Computed values

| Compound | System | Functional | Remark | Quadrupole coupling C_Q of ¹¹⁵In [MHz] | Field-gradient asymmetry η |
|---|---|---|---|---|---|
| a-InGaZnO<sub>4</sub> obtained at a quenching rate of 270 K ps⁻¹ | In atom (bonded to 6 O at 2.10 to 2.33 Å), defect-free, quenched sample 3 | r2SCAN | such values missed their lab check, which had only other elements; a learned potential made the glass; the sign means little, as η is near 1 | 154 | 0.92 |